Q: What does DFT-r2SCAN give for AgCuAl<sub>2</sub>Se<sub>4</sub> (space group #82)?
A: The G is 24 GPa and the elastic modulus (E) is 64 GPa.

Task: estimate the DFT-r2SCAN result for SrTi(BO<sub>3</sub>)<sub>2</sub> (space group #148).
Answer: G 54 GPa and elastic modulus (E) 141 GPa

Task: estimate the DFT-r2SCAN result for LuCo<sub>3</sub>Be<sub>2</sub> (space group #191).
Answer: G 70 GPa and elastic modulus (E) 181 GPa

Task: estimate the DFT-r2SCAN result for Li2MnSnO4 (space group Pc).
Answer: G 30 GPa and elastic modulus (E) 78 GPa

Q: What does r²SCAN+U give for O3-NaTiO<sub>2</sub>?
A: The G is 72 GPa and the elastic modulus (E) is 179 GPa.

Task: estimate the DFT-r2SCAN result for holmium cobaltite (HoCoO<sub>3</sub>) (space group #62).
Answer: G 111 GPa and elastic modulus (E) 286 GPa

Task: estimate the DFT-r2SCAN result for Ca<sub>3</sub>GdTe<sub>4</sub> (space group #166).
Answer: G 28 GPa and elastic modulus (E) 69 GPa

Task: estimate the r²SCAN+rVV10 result for magnesium indium telluride (MgIn<sub>2</sub>Te<sub>4</sub>) (space group #82).
Answer: G 14 GPa and elastic modulus (E) 37 GPa

Task: estimate the DFT-r2SCAN result for V<sub>5</sub>Ga<sub>2</sub>C<sub>3</sub> (space group #166).
Answer: G 143 GPa and elastic modulus (E) 348 GPa

Task: estimate the DFT-r2SCAN result for HgCdSeS (space group #24).
Answer: G 15 GPa and elastic modulus (E) 41 GPa

Task: estimate the DFT-r2SCAN result for Mg5VRh6 (space group Cmmm).
Answer: G 72 GPa and elastic modulus (E) 184 GPa

Task: estimate the DFT-PBEsol result for La<sub>5</sub>InTe<sub>4</sub> (space group #87).
Answer: G 27 GPa and elastic modulus (E) 70 GPa

Task: estimate the r²SCAN+rVV10 result for Hf<sub>2</sub>Zr<sub>3</sub>Ge<sub>2</sub>Sb<sub>2</sub> (space group #63).
Answer: G 82 GPa and elastic modulus (E) 203 GPa

Task: estimate the DFT-r2SCAN result for La<sub>3</sub>BiS<sub>6</sub> (space group #11).
Answer: G 33 GPa and elastic modulus (E) 85 GPa

Q: What does r²SCAN+D4 give for Sb<sub>4</sub>Te<sub>2</sub>S (space group #166)?
A: The G is 18 GPa and the elastic modulus (E) is 45 GPa.

Q: What does DFT-r2SCAN give for BaSrCe2O6 (space group P21/m)?
A: The G is 52 GPa and the elastic modulus (E) is 137 GPa.

Task: estimate the DFT-r2SCAN result for ScTiO (space group P4/nmm).
Answer: G 76 GPa and elastic modulus (E) 194 GPa

Q: What does r²SCAN+rVV10 give for Zn<sub>5</sub>Te<sub>4</sub>Se (space group #82)?
A: The G is 26 GPa and the elastic modulus (E) is 67 GPa.

Q: What does DFT-r2SCAN give for ScNbN2 (space group P63/mmc)?
A: The G is 203 GPa and the elastic modulus (E) is 491 GPa.

Q: What does DFT-r2SCAN give for Hf3Nb2B6 (space group Cmmm)?
A: The G is 202 GPa and the elastic modulus (E) is 473 GPa.

Q: What does r²SCAN+D4 give for Bi<sub>2</sub>Sb<sub>2</sub>Se<sub>3</sub> (space group #166)?
A: The G is 18 GPa and the elastic modulus (E) is 45 GPa.

Q: What does DFT-r2SCAN give for Os<sub>3</sub>Sn<sub>7</sub> (space group #229)?
A: The G is 37 GPa and the elastic modulus (E) is 103 GPa.

Q: What does DFT-r2SCAN give for Nd<sub>11</sub>Au<sub>4</sub>In<sub>9</sub> (space group #65)?
A: The G is 29 GPa and the elastic modulus (E) is 75 GPa.

Q: What does DFT-r2SCAN give for ScMg2Ni (space group Cmcm)?
A: The G is 24 GPa and the elastic modulus (E) is 63 GPa.